First-principles data

Mg<sub>2</sub>GeSiO<sub>6</sub> in Cc, No. 9, +2.4% (010) biaxial strain
functional: DFT-PBEsol
cell volume per atom: 10.9 Å^3/atom

RuIr2TaO8 in Cmm2
functional: DFT-PBE
cell volume per atom: 11.2 Å^3/atom

CaPtCdSn in Amm2, No. 38, +1.5% (010) biaxial strain
functional: MACE-MPA-0 (machine-learned potential)
cell volume per atom: 23.1 Å^3/atom

Mg<sub>4</sub>ZrTiO<sub>8</sub> in C2/m, No. 12
functional: DFT-PBEsol
cell volume per atom: 11.2 Å^3/atom